First-principles data

Compound & Symmetry & Case & Method & Result \\
\hline
TiMn2S6 & - & neutral vacancy on the Mn sublattice (VMn) in a sheet, 27-atom simulation cell & LDA & calculated energy gap between occupied and unoccupied states 0.070 eV \\
PdPtSn2S8 & P-1 & - & GLLB-SC & harmonic average of the effective mass of holes over crystal directions 0.668 m_e \\
IrRh & Pmmn & (001) surface, 10.8 Å film & PBEsol & work function 4.59 eV \\
orthorhombic barium disilicide & - & Na replacing Si (NaSi) (site 2 of 3), sublattice concentration 1/16 & optB88-vdW & M_tot per cell 0.992 Bohr magnetons; highest spin moment of any atom 0.308 Bohr magnetons \\
LaYAgAl & P4mm & In replacing Al (InAl), sublattice concentration 1/8 & PBEsol & DOS near EF (about ±0.4 eV) 0.749 states/eV per atom \\
Cd3S2Se & P6_3mc & (10-10) surface plane, 10.9 Å thick layer & HLE16 & calculated Eg 2.30 eV \\
ordered ZnS0.2Te0.8 & Imm2 & (100) surface plane, 8.4 Å thick layer & MACE-MPA-0 (machine-learned potential) & surface energy σ 0.19 J/m2 \\
AuCu3 & Pmmm & Pd replacing Au (PdAu), sublattice concentration 1/8 & HSE06 & DOS near EF (about ±0.4 eV) 0.230 states/eV per atom \\